Formula & Symmetry & Case & Functional & Result \\
\hline
C$_6$H$_{22}$Br$_4$N$_2$Sn & P$\bar{1}$ & - & rVV10 & hole effective mass m$_h$* harmonically averaged over directions 2.234 mₑ \\
Na$_2$TlNbO$_4$ & I$\bar{4}$2m & (110) plane strained biaxially by +2%, remaining dimensions unchanged & PBEsol & hole effective mass m$_h$* harmonically averaged over directions 2.230 mₑ; strain energy per atom 3.251 meV per atom; avg. in-plane stress (+ = tension) 1.702 GPa \\